Calculated properties

compound, symmetry, case, theory, remark, result
Cl4 H1 Na5, "I4/mmm, #139", "V_{Na}⁰ (next to 2 Cl and 4 H), supercell size: 30 atoms", r²SCAN+D3(BJ), -, net spin moment of the cell 1 μB; largest spin moment on one atom 0.847 μB
ScAgH4Cr2O10, P-1, "neutral O vacancy (site 3 of 5), 36-atom cell", HLE17, -, net spin moment of the cell 2 μB
MgZn3Se4, P-43m, "neutral Zn vacancy, 32-atom cell", DFT-LDA, "doubtful: the moment doesn't fit the electron count, so bands are partly filled on this k-mesh", net spin moment of the cell 0.888 μB; largest spin moment on one atom 0.146 μB
IrRhNi2, P4mm, "Al substituting for Ni (next to 4 Ir and 8 Ni), 1 in 16", DFT (PBEsol), doubtful, net spin moment of the cell 1.241 μB
Na4 Np1 O5, "I4/m, #87", "P_{O} (6-fold site), site fraction 1/20", DFT (PBEsol), -, net spin moment of the cell 3 μB; largest spin moment on one atom 0.918 μB
Zn2TiO4, P4322, "Fe substituting for Ti, 1 in 4", DFT (PBEsol), -, net spin moment of the cell 2 μB; largest spin moment on one atom 1.726 μB
Zn2GeO4 (zinc germanate), "I41/amd, #141", "Bi_{Ge}, site fraction 1/4", r²SCAN+D3(BJ), doubtful, net spin moment of the cell 0.375 μB; largest spin moment on one atom 0.065 μB
Al2 S2 Se1, "I41md, #109", "V_{Al}⁰, supercell size: 40 atoms", rMS-RPBEl, -, net spin moment of the cell 1 μB; largest spin moment on one atom 0.295 μB